Simulation summary

BaCaSn2O6 (space group P4/mmm, No. 123) was studied in SevenNet-0 (machine-learned potential), where its lowest zone-centre optic mode frequency (negative when imaginary) equals -140.9 cm⁻¹. Within PBEsol, Ti6In2N (space group P-3m1, No. 164) is found to have a lowest zone-centre optic mode frequency (negative when imaginary) of 84.51 cm⁻¹. Within PBEsol, SrCuS2 (space group P4/mmm, No. 123) is found to have a lowest zone-centre optic mode frequency (negative when imaginary) of 66.51 cm⁻¹. Within MACE-MPA-0 (machine-learned potential), Cs2LiOsC6N6 (space group Fm-3m, No. 225) is found to have a lowest zone-centre optic mode frequency (negative when imaginary) of -31.91 cm⁻¹. Sr2Ca2Bi2Se (space group I4/mmm, No. 139) was studied in PBEsol, where its lowest zone-centre optic mode frequency (negative when imaginary) equals 29.06 cm⁻¹. Within PET-OMat-S (machine-learned potential), ordered Sn0.125Ge0.8125Si0.0625 (space group P3m1, No. 156) is found to have a lowest zone-centre optic mode frequency (negative when imaginary) of 26.34 cm⁻¹. Within PBEsol, ZrPdGa (space group P63/mmc, No. 194) is found to have a lowest zone-centre optic mode frequency (negative when imaginary) of 92.88 cm⁻¹. Within PBEsol, Ti4NbMoNi2 (space group P4/mmm, No. 123) is found to have a lowest zone-centre optic mode frequency (negative when imaginary) of 86.61 cm⁻¹. HfNbMnFe (space group F-43m, No. 216) was studied in PBEsol, where its lowest zone-centre optic mode frequency (negative when imaginary) equals 198.0 cm⁻¹. KrF3 (space group P21/c, No. 14) (under 0.5 GPa) was studied in rVV10, where its lowest zone-centre optic mode frequency (negative when imaginary) equals 35.48 cm⁻¹. Pt8Ag (space group I4/mmm) was studied in SevenNet-l3i5 (machine-learned potential), where its lowest zone-centre optic mode frequency (negative when imaginary) equals 77.78 cm⁻¹. CaF2-type NiSi2 ((001) biaxial strain, ε = -0.75%) was studied in WC, where its lowest zone-centre optic mode frequency (negative when imaginary) equals 314.4 cm⁻¹. CoPt2PdSi4 (space group Pm) was studied in SevenNet-l3i5 (machine-learned potential), where its lowest zone-centre optic mode frequency (negative when imaginary) equals 32.02 cm⁻¹. Within r²SCAN, KIn3Sb2Te2 (space group P-4m2, No. 115) is found to have a lowest zone-centre optic mode frequency (negative when imaginary) of 17.54 cm⁻¹. MgZn3Se3Te (space group Amm2, No. 38) was studied in PET-OMat-S (machine-learned potential), where its lowest zone-centre optic mode frequency (negative when imaginary) equals 46.66 cm⁻¹. Within PBEsol, ordered Si0.5Ge0.375Sn0.125 (space group Pmm2, No. 25) ((010) biaxial strain, ε = +4.5%) is found to have a lowest zone-centre optic mode frequency (negative when imaginary) of 71.30 cm⁻¹.